| formula | symmetry | method | volume [Å³/atom] |
|---|---|---|---|
| Rb2SiOS2 | C2/m | r2SCAN+rVV10 | 26 |
| MnCoIrAl | F-43m | r2SCAN meta-GGA | 13 |
| RaAg6F12 | R-3m | r2SCAN meta-GGA | 15 |
| TmCuSb2 | P4/nmm | r2SCAN meta-GGA | 22 |